Calculated properties

Formula & System & Theory & Remark & Entropy of sublimation at 298 K and 1 bar [J/(mol K)] \\
\hline
solid Cu(thd)2 & P21/c phase, molecular solid, 2 formula units in each primitive cell & rev-vdW-DF2 & this method missed its lab check on differences between like compounds; probably too high, as the crystal has no thermal expansion or disorder; a very soft mode may overstate the entropy and pressure & 276 \\
sublimation 1/2 Ga2(mmp)2Cl4(s) → GaC5Cl2H11O2(g) & P21/c phase, molecular solid, 2 formula units in each primitive cell & rev-vdW-DF2 & this method missed its lab check on differences between like compounds; probably too high, as the crystal has no thermal expansion or disorder & 226 \\
solid Nb(C2H6Se)Cl5 (C2H6Se has SMILES C[Se]C) & molecular crystal, space group Cmc21, 2 formula units per primitive cell & rev-vdW-DF2 & this method missed its lab check on differences between like compounds; probably too high, as the crystal has no thermal expansion or disorder & 198 \\
sublimation Ga2(C2H6NO)2(Me)4(s) → Ga2(C2H6NO)2(Me)4(g) (C2H6NO has SMILES CN(C)[O-]) & P21/c phase, molecular solid, 2 formula units in each primitive cell & rev-vdW-DF2 & this method missed its lab check on differences between like compounds; probably too high, as the crystal has no thermal expansion or disorder & 229 \\
solid Al(C7H13N)Cl2H (SMILES of C7H13N: C1CN2CCC1CC2) & molecular crystal, space group P21/c, hypothetical packing copied from the Ga analogue & rev-vdW-DF2 & this method missed its lab check on differences between like compounds; probably too high, as the crystal has no thermal expansion or disorder & 193 \\
Re2(CO)10(s) → Re2(CO)10(g) & C2/c phase, molecular solid, 2 formula units in each primitive cell & rev-vdW-DF2 & this method missed its lab check on differences between like compounds; probably too high, as the crystal has no thermal expansion or disorder & 227 \\
Mn(SiCl3)(CO)5 in the solid state & P21/c phase, molecular solid, 8 formula units in each primitive cell & rev-vdW-DF2 & this method missed its lab check on differences between like compounds; probably too high, as the crystal has no thermal expansion or disorder; a very soft mode may overstate the entropy and pressure & 215 \\
solid Ga(CH5N)H3 (SMILES of CH5N: CN) & C2/c phase, molecular solid, 4 formula units in each primitive cell & rev-vdW-DF2 & this method missed its lab check on differences between like compounds; probably too high, as the crystal has no thermal expansion or disorder & 183 \\
solid Cr(C8H10)(CO)3 (C8H10 has SMILES Cc1cccc(C)c1) & molecular crystal, space group P21/m, 2 formula units per primitive cell & rev-vdW-DF2 & this method missed its lab check on differences between like compounds; probably too high, as the crystal has no thermal expansion or disorder & 208 \\
Os(C5H5)2 in the solid state & molecular crystal, space group Pnma, 4 formula units per primitive cell, hypothetical packing copied from the Ru analogue & rev-vdW-DF2 & this method missed its lab check on differences between like compounds; probably too high, as the crystal has no thermal expansion or disorder & 182 \\
solid Zn(hfac)2 & molecular crystal, space group C2/c, 4 formula units per primitive cell, an ordered model of a disordered crystal & rev-vdW-DF2 & this method missed its lab check on differences between like compounds; probably too high, as the crystal has no thermal expansion or disorder; a very soft mode may overstate the entropy and pressure & 254 \\
the sublimation Zr2(C6H18N4Si)2(NMe2)4(s) → Zr2(C6H18N4Si)2(NMe2)4(g) (C6H18N4Si has SMILES CN(C)[Si]([N-2])(N(C)C)N(C)C) & molecular crystal, space group C2/c, 2 formula units per primitive cell & rev-vdW-DF2 & this method missed its lab check on differences between like compounds; probably too high, as the crystal has no thermal expansion or disorder & 286 \\
crystalline Al(acac)3 & P21/c phase, molecular solid, 4 formula units in each primitive cell & rev-vdW-DF2 & this method missed its lab check on differences between like compounds; probably too high, as the crystal has no thermal expansion or disorder; a very soft mode may overstate the entropy and pressure & 294 \\
sublimation Al2(C7H13N2)2(Me)4(s) → Al2(C7H13N2)2(Me)4(g) (C7H13N2 has SMILES CC(C)[N-]C1=NCCC1) & P21/c phase, molecular solid, 2 formula units in each primitive cell & rev-vdW-DF2 & this method missed its lab check on differences between like compounds; probably too high, as the crystal has no thermal expansion or disorder & 252 \\
sublimation 1/2 Zn2(C6H14NO)2(Et)2(s) → ZnC8H19NO(g) (C6H14NO has SMILES CC([O-])CCN(C)C) & P-1 phase, molecular solid, 2 formula units in each primitive cell & rev-vdW-DF2 & this method missed its lab check on differences between like compounds; probably too high, as the crystal has no thermal expansion or disorder; the volume may be wrong, to judge by measurements & 237 \\
solid Co(tBu-amd)2 & molecular crystal, space group Aea2, 2 formula units per primitive cell & rev-vdW-DF2 & this method missed its lab check on differences between like compounds; probably too high, as the crystal has no thermal expansion or disorder; a very soft mode may overstate the entropy and pressure & 287 \\